First-principles data

With DFT-HSE06, we obtain for a sheet of InSbSeTe2 an E_vac − E_CBM of 4.73 eV.